Computed values

Crystal  Space group  Case  Theory  Remark  Result  measured
rutile-type RuO2  -  -  r2SCAN  -  lattice constant a 4.483 Å; lattice constant c 3.112 Å  a = 4.51, c = 3.11 Å (tetragonal)
Al4Ru5Ta  No. 123  substitutional iridium on the ruthenium site (next to 4 Al, 6 Ru and 4 Ta), sublattice concentration 1/20  SevenNet-l3i5 (machine-learned potential)  -  substitution energy -0.41 eV  -
PtCo2Si2 (100)  No. 127  film thickness 13.2 Å  HSE06  doubtful: a missing or small moment may come from starting with too little spin, or none  density of states within about 0.2 eV of the Fermi level 0.465 states/eV per atom  -
K2HTiF7  No. 11  substitutional chlorine on the fluorine site (site 2 of 5), sublattice concentration 1/28  r2SCAN  -  calculated widest gap near the Fermi level 4.075 eV; calculated gap between filled and empty levels 4.075 eV  -
SnSr2Sb2 (100)  No. 127  film thickness 16.4 Å  MS-B86bl  doubtful: it includes the strain energy of another functional's geometry  surface energy 0.40 J/m2  -
SnCdPb2Te4  No. 99  substitutional phosphorus on the tellurium site (next to 1 Cd, 1 Pb and 4 Sn), sublattice concentration 1/16  HSE06  -  substitution energy 1.47 eV  -
AlCu2Ni3  No. 164  -  EAM (force field)  -  elastic constant C44 40.63 GPa; Poisson's ratio (Hill average) 0.297; longitudinal speed of sound in a polycrystal 4.590 km/s; transverse speed of sound in a polycrystal 2.465 km/s; elastic Debye temperature 358.5 K  -
InAl5N4P2  Cm  neutral Al vacancy (site 1 of 5), 36-atom cell, from the pure elements  HSE06  doubtful: it includes the strain energy of another functional's geometry  formation energy 1.42 eV  -
BiPtLa  No. 186  neutral lanthanum vacancy, supercell size: 54 atoms  SG4  -  density of states within about 0.4 eV of the Fermi level 0.312 states/eV per atom  -
Hf3Si  Pm-3n  Zr substituting for Hf, 1 in 24  BEEF-vdW  -  density of states within about 0.4 eV of the Fermi level 1.091 states/eV per atom  -
Bi2SnCd (110)  No. 122  film thickness 9.5 Å  HSE06  -  electron affinity 4.08 eV  -
Ga6RhY2  No. 147  -  r²SCAN+rVV10  -  density of states within about 0.4 eV of the Fermi level 0.513 states/eV per atom  -
Te  P3121  (0001) surface, 6.0 Å film  HSE06  -  calculated band gap 0.53 eV  bulk Te (hexagonal, P3121): band gap = 0.33 eV
In4PAs2Sb  No. 82  neutral native arsenic interstitial, 32 atoms per supercell, pure elements as reference  PBEsol  doubtful  formation energy 2.28 eV  -
AlGa2P3  No. 8  neutral aluminum vacancy (site 1 of 2), supercell size: 36 atoms  AM05  doubtful: the moment doesn't fit the electron count, so bands are partly filled on this k-mesh  net spin moment of the cell 1.278 μB; largest spin moment on one atom 0.198 μB  -
Ni6Fe5Mn  No. 123  substitutional platinum on the nickel site (site 2 of 3), doped with 16.7% platinum  HSE06  -  density of states within about 0.4 eV of the Fermi level 0.446 states/eV per atom; spin polarisation near the Fermi level -54.65 %; net spin moment of the cell 22.91 μB; largest spin moment on one atom 3.872 μB  -
In2PdZr  No. 123  neutral antisite indium on the palladium sublattice, supercell size: 32 atoms  SCAN+rVV10  -  density of states within about 0.4 eV of the Fermi level 0.376 states/eV per atom  -
Sr2Ag3AlSn4  P-4m2  neutral Ag vacancy (5-fold site), 30-atom cell  BEEF-vdW  -  density of states within about 0.4 eV of the Fermi level 0.327 states/eV per atom  -
AlCs2H4F  No. 123  -  PBEsol  -  electron effective mass 0.52 m_e  -
Zn2Mo3O8  P63mc  As substituting for O (next to 2 Mo and 1 Zn), 1 in 16  r2SCAN  doubtful: the cells may differ in a second way, such as a distortion that only some of them made, so their differences needn't come from the stated change  lattice constant a 5.821 Å; lattice constant c 10.23 Å  -
MgSc2SnO6  -  (10-10) film, about 9 Å thick (on the ordered crystal's own axes), with In for the outermost Sc  PBEsol  -  electron affinity 4.91 eV  -
Au2IrMg3 (110)  No. 123  film thickness 4.4 Å  PBEsol  -  work function 3.65 eV  -
ZnCd3SeTe3  No. 25  substitutional gallium on the cadmium site (next to 1 Se and 3 Te), sublattice concentration 1/12  r2SCAN  -  lattice constant a 4.462 Å; lattice constant b 8.976 Å; lattice constant c 6.360 Å; mean distance from the doped site to its 4 nearest neighbours 2.724 Å; change in volume per atom -0.035 %  -
Pd4Te  Fdd2  (010) surface, 6.6 Å film  vdW-DF-cx  -  density of states within about 0.2 eV of the Fermi level 0.775 states/eV per atom  -